r2SCAN+rVV10 predicts that (Sr, Zr) co-substituted perovskite CaTiO₃ (6 Sr on Ca sites and 6 Zr on Ti sites per 8 formula units) (one SQS realization, zero-stress geometry, s.g. P1) (remark: not checked against measurements) has an average Ti–ligand bond length of 1.947 angstrom, a shortest Ti bond length of 1.822 angstrom, an effective coordination number (ECN) of titanium of 5.3, a largest Ti displacement magnitude u_max from ideal positions of 0.18 angstrom and a largest O displacement magnitude u_max from ideal positions of 0.63 angstrom. r2SCAN+rVV10 gives Dy/F co-substituted TiO₂ (α-PbO₂ type, 16 f.u., 1 Dy replacing Ti and 1 F replacing O) (most stable arrangement identified, P1 cell fully relaxed at 0 GPa) (remark: not checked against measurements; the α-PbO2-type cell's phonons weren't tested) an average Ti–ligand bond length of 1.939 angstrom, an effective coordination number (ECN) of titanium of 5.4, an average Dy–ligand bond length of 2.186 angstrom and an effective coordination number (ECN) of dysprosium of 5.8.